Simulation summary

According to WC, Pd3Ag in R-3m, No. 166 has a density of states within about 0.4 eV of the Fermi level of 1.011 states/eV per atom.
According to rVV10, Cu2TeI6 in R-3, No. 148 (remark: without LO-TO splitting) has a top optical phonon of 173 cm⁻¹.
According to hybrid DFT (HSE06), Cd2Be2S3Se in R3m, No. 160 has a calculated band gap of 2.65 eV.
At the DFT (LDA) level, Pb2TeBrCl in C2/m, No. 12 shows a volume of 31.0 Å³ per atom.
At the MACE-MPA-0 (machine-learned potential) level, YNi3Cu2 in P6/mmm, No. 191 shows a shear modulus (Hill average) of 62.32 GPa, a Young's modulus (Hill average) of 160.1 GPa, an elastic constant C11 of 202.8 GPa, an elastic constant C12 of 85.89 GPa, an elastic constant C13 of 72.34 GPa and an elastic constant C33 of 247.2 GPa.
According to DFT (PBEsol), Hf2NbV5S12 in P1, No. 1 (+3.6% biaxial strain in the (001) plane) has an energy relative to the unstrained cell of 20.43 meV/atom and a mean in-plane stress, positive in tension of 4.437 GPa.
According to evGW0@PBEsol, NaTlCaS2 in C2/m, No. 12 has a calculated band gap of 2.98 eV.
At the SevenNet-0 (machine-learned potential) level, Au2CdGeS3Se in Cm, No. 8 shows a volume of 24.9 Å³ per atom.
At the DFT (PBEsol) level, CdHg2Zn3Se6 in P3m1, No. 156 shows a shear modulus (Hill average) of 19.23 GPa, a Young's modulus (Hill average) of 51.80 GPa, an elastic constant C11 of 83.27 GPa, an elastic constant C12 of 40.36 GPa, an elastic constant C13 of 39.80 GPa and an elastic constant C33 of 103.2 GPa.
At the SevenNet-l3i5 (machine-learned potential) level, Sr2Au in P-3m1, No. 164 shows a highest zone-centre vibration of the computed cell of 113.1 cm⁻¹.
At the hybrid DFT (HSE06) level, Mn2N in P63/mmc, No. 194 (+1.2% biaxial strain in the (0001) plane) shows a lowest optical phonon at the zone centre (negative if imaginary) of 167.9 cm⁻¹.
According to SevenNet-0 (machine-learned potential), Sn4SSe2Te in Cmmm, No. 65 has a volume of 28.2 Å³ per atom.
At the DFT (r2SCAN) level, SrLaAgAl in F-43m (on the lattice of SrLaAgSn) (remark: doubtful) shows a resistivity times mean free path, ρλ (mean over directions) of 16.29 10⁻¹⁶ Ω m².
According to PET-OMat-S+D3(BJ) (machine-learned potential), InGa3P4 in P-43m, No. 215 (on the lattice of InGa3As4) (remark: without LO-TO splitting) has a top optical phonon of 314 cm⁻¹.
According to DFT (PBEsol), NbCo2Zn in Fm-3m has a calculated band gap of 0.00 eV.
At the DFT (PBEsol) level, AuNiTe2 in R-3m, No. 166 shows an energy of formation of -0.08 eV per atom.
According to hybrid DFT (HSE06), Sc2RuNi in P4/mmm, No. 123 has a bulk modulus of 130 GPa.
According to DSH, KTlS3 in Cmc21 (+3.38% shear strain between [001] and [010]) has a calculated smallest direct gap of 2.413 eV.
According to PBEsol+SOC, BaFeSeO6 in P312, No. 149 (on the lattice of BaFeTeO6) has a largest orbital moment on one atom, in size of 0.006 μB.
According to DFT (PBEsol), PoAlGaO4 in I-4m2, No. 119 (remark: without LO-TO splitting) has a top optical phonon of 800 cm⁻¹.
According to DFT (PBEsol), MgZnO2 in P3m1 (-2% biaxial strain in the (0001) plane) has a volume of 11.6 Å³ per atom.
At the vdW-DF-cx level, Cd3SSe2 in P31m, No. 157 shows a volume of 27.6 Å³ per atom.
According to hybrid DFT (HSE06), CdGePBi in I212121, No. 24 has an energy of formation of 0.05 eV per atom.
According to DFT (r2SCAN), Cs3K3BrCl2I3 in Cm, No. 8 has a static permittivity of 5.3.
According to RS-DDH, Cd3MgSeTe3 in Pmm2, No. 25 has a calculated band gap of 1.90 eV.
At the r2SCAN-L level, Sc2RuIn in P4/mmm (at 1 GPa) shows a density of states within about 0.2 eV of the Fermi level of 0.354 states/eV per atom and a mean Fermi velocity of 5.779 10⁵ m/s.
At the AM05 level, Li2ScGaS4 in I-4 (remark: without LO-TO splitting) shows a top optical phonon of 362 cm⁻¹.
According to optB88-vdW, AgRu2 in P63/mmc has an energy of formation of 0.30 eV per atom.
At the GFN1-xTB (tight binding) level, GeSi2 in I41/amd, No. 141 (+2.4% biaxial strain in the (001) plane) shows a volume of 23.3 Å³ per atom.
At the DFT (PBEsol) level, Cd2Mg2SeTe3 in P3m1, No. 156 (+1.5% shear strain between [1-100] and [11-20]) shows a lowest optical phonon at the zone centre (negative if imaginary) of 22.82 cm⁻¹.
According to PET-OMat-S+D3(BJ) (machine-learned potential), Li2AcBSe2S2 in Fmm2, No. 42 has an energy of formation of -1.32 eV per atom.
At the DFT (PBEsol) level, CuAlSeS in Cc, No. 9 shows a bulk modulus of 82 GPa.